- Hf<sub>3</sub>Zr<sub>2</sub>S<sub>10</sub>, 2D form: PBEsol reciprocal of the direction-averaged inverse hole effective mass 0.240 mₑ